Computed values

DFT-PBEsol run on cubic Ti2CrIr(110) surface (Fm-3m), 6.4 Å film finished: work function = 4.55 eV
DFT-r2SCAN run on orthorhombic Ni3Al(001) surface (Pmmn), 4.3 Å film finished: work function = 4.87 eV
vdW-DF3-opt1 run on rhombohedral Ti4Mo3(10-11) surface (R-3m), 11.3 Å film finished: work function = 3.48 eV
N12 run on RhPd, (11-20)-oriented film, about 10 Å thick, with Au for the outermost Pd finished: work function = 4.68 eV
DFT-PBEsol run on tetragonal Zr4AuIn3(110) surface (P4/mmm), 6.6 Å film finished: work function = 3.89 eV
DFT-r2SCAN run on MgTiZn2, (110)-oriented film, about 9 Å thick, with Al for the outermost Mg finished: work function = 4.56 eV
LAK run on ZrTi2Sn2Se10, neutral Sn vacancy in a sheet, 30-atom cell (remark: doubtful) finished: work function = 5.91 eV
HISS run on rhombohedral Ni2CuSn4(10-11) surface (R-3m), 10.7 Å film finished: work function = 4.53 eV
DFT-HSE06 run on Cu7Al3 (C2/m), (110) surface, 7.1 Å film (remark: doubtful: the cells may differ in a second way, such as a distortion that only some of them made, so their differences needn't come from the stated change) finished: work function = 4.40 eV
DFT-PBEsol run on tetragonal FePtCu2(100) surface (I-4m2), 3.7 Å film finished: work function = 4.91 eV
DFT (LDA) run on trigonal Ag2RhBr6 (P-31m), two-dimensional crystal, 1 layer (remark: doubtful) finished: work function = 6.29 eV
r²SCAN+rVV10 run on CoPt (R3m), (11-20) surface, 6.7 Å film finished: work function = 4.88 eV
DFT (LDA) run on hexagonal ZrZn3(0001) surface (P6_3/mmc), 10.8 Å film finished: work function = 4.11 eV
DFT (LDA) run on FeCo3Pd2 (P3m1), (11-20) surface, 7.8 Å film finished: work function = 4.67 eV
DFT-r2SCAN run on hexagonal La6AlSb2(10-10) surface (P-62m), 7.3 Å film finished: work function = 2.62 eV
DFT-r2SCAN run on tetragonal Sr3Au2Sn(110) surface (P4/mmm), 10.7 Å film finished: work function = 2.77 eV
DFT-PBEsol run on cubic RhAuCuZn(110) surface (F-43m), 10.6 Å film finished: work function = 4.95 eV
DFT-PBEsol run on tetragonal IrRhGe4(010) surface (I4_1/amd), 8.3 Å film finished: work function = 4.73 eV
DFT-PBEsol run on hexagonal Ca2Mg3Ir(10-10) surface (P6_3/mmc), 10.2 Å film finished: work function = 2.98 eV
DFT-HSE06 run on hexagonal Co2PdNi(11-20) surface (P-6m2), 3.8 Å film finished: work function = 4.32 eV
DFT-PBEsol run on RbPdF6, (11-20) film, about 8 Å thick (on the ordered crystal's own axes), with Br for the outermost F finished: work function = 6.12 eV
SCAN+rVV10 run on Nb5S2 (I4/mmm), (110) surface, 7.1 Å film finished: work function = 4.14 eV
DFT-HSE06 run on LaNiO3 (R-3c), (11-20) surface, 10.8 Å film finished: work function = 5.88 eV
DFT-HSE06 run on Ta3W2Mo, (100)-oriented film, about 8 Å thick (on the ordered crystal's own axes), with Co for the outermost W finished: work function = 4.01 eV
HSEsol+SOC run on orthorhombic LaZnAl(100) surface (Imm2), 4.6 Å film finished: work function = 3.56 eV
HSEsol run on tetragonal TiTaCu(100) surface (P4/nmm), 4.8 Å film finished: work function = 3.68 eV
DFT-PBEsol run on tetragonal Hf2Ti3CN4(110) surface (I4mm), 6.5 Å film finished: work function = 2.79 eV
DFT-r2SCAN run on orthorhombic MgCoAs(110) surface (Pnma), 5.0 Å film finished: work function = 4.05 eV
DFT-r2SCAN run on tetragonal GaSb(100) surface (I-4m2), 10.9 Å film finished: work function = 4.52 eV [lab value: GaSb (F-43m): work function = 4 eV (single crystal, (100) face, p-type)]
r²SCAN+D4 run on rhombohedral ordered InP0.6As0.4(11-20) surface (R-3m), 7.8 Å film finished: work function = 4.86 eV
DFT-r2SCAN run on orthorhombic NiAl3(001) surface (Pnma), 4.8 Å film (remark: doubtful) finished: work function = 4.40 eV
vdW-DF3-opt1 run on cubic PtCuAl(110) surface (F-43m), 4.1 Å film finished: work function = 4.84 eV